Calculated properties

Compound & Symmetry & Case & Theory & Remark & Result \\
\hline
Sn3Se4Te2 & P-3m1 & +1.6% uniaxial strain along [11-20], other dimensions held & HSE06+D3(BJ) & - & energy relative to the unstrained structure 1.832 meV/atom; uniaxial stress (+ tensile, − compressive) 1.506 GPa \\
monoclinic NiWSe4 (nickel tungsten selenide) & P2/c & - & PBEsol & without LO-TO splitting & highest Γ-point phonon frequency 264 cm-1 \\
tetragonal HfZr2Ru3 intermetallic & P4/mmm & -4.5% strain applied along the [001] axis & r2SCAN & - & DOS near EF (about ±0.2 eV) 0.284 states/eV per atom; energy relative to the unstrained structure 39.46 meV/atom; uniaxial stress (+ tensile, − compressive) -16.34 GPa \\
tetragonal TiNbAu intermetallic & P4/nmm & +1.6% strain applied along the [100] axis & PBEsol & - & DOS near EF (about ±0.2 eV) 0.908 states/eV per atom; energy relative to the unstrained structure 1.569 meV/atom; uniaxial stress (+ tensile, − compressive) 2.039 GPa \\
monoclinic TaNbTiSi6 (tantalum niobium titanium silicide) & P2 & - & r2SCAN & - & volumetric mass density 6.320 g/cm³; average nearest-neighbor distance ⟨dNN⟩ 2.560 Å; lattice parameter a 4.750 Å; b-axis lattice constant 6.567 Å; c 4.763 Å; angle β between the conventional lattice vectors a and c 119.9 deg \\
monoclinic Y2O3 (yttrium sesquioxide) & C2/m & lattice parameters set to Nd2O3 values & PBEsol & - & average nearest-neighbor distance ⟨dNN⟩ 2.333 Å; avg. NN distance at the Y site (7 neighbors) 2.430 Å \\
tetragonal Pb2TiNbO6 (lead titanium niobium oxide) & P4/mmm & biaxial ε∥ = +2%, (001) plane & PBEsol & - & DOS near EF (about ±0.2 eV) 0.259 states/eV per atom; energy relative to the unstrained structure 11.13 meV/atom; direction-averaged in-plane stress σip (positive for tension) 6.753 GPa \\
cubic CoPt3Si8 (cobalt platinum silicide) & Pm-3m & - & SCAN & - & DOS near EF (about ±0.4 eV) 0.171 states/eV per atom \\
tetragonal PtLi2In intermetallic & P4/mmm & - & PBEsol & - & ρ(300 K) 12.4 μΩ·cm \\
cubic LiNbOsSi (lithium niobium osmium silicide) & F-43m & - & LDA & - & B0 217 GPa \\
rhombohedral NbCr2C2 (niobium chromium carbide) & R-3m & +0.75% strain applied along the [1-100] axis & HISS & doubtful: the cell isn't fully relaxed & DOS near EF (about ±0.2 eV) 0.559 states/eV per atom; energy relative to the unstrained structure 1.071 meV/atom; uniaxial stress (+ tensile, − compressive) 2.637 GPa \\
tetragonal Zr4RuRh intermetallic & P4/mmm & - & vdW-DF3-opt2 & - & DOS near EF (about ±0.4 eV) 0.848 states/eV per atom \\
hexagonal AuCd5 intermetallic & P-62m & lattice parameters set to AuAg5 values & WC & - & DOS near EF (about ±0.2 eV) 0.251 states/eV per atom \\
NbPd2 & Cmcm & - & rSCAN & - & DOS near EF (about ±0.2 eV) 0.834 states/eV per atom \\
rhombohedral Y2PdZnO6 (yttrium palladium zinc oxide) & R-3 & - & HSE06 & - & heat of formation -2.26 eV per atom \\
tetragonal MgCoGe (magnesium cobalt germanide) & P4/nmm & biaxial ε∥ = -0.75%, (001) plane & optPBE-vdW & - & computed bandgap energy 0.00 eV \\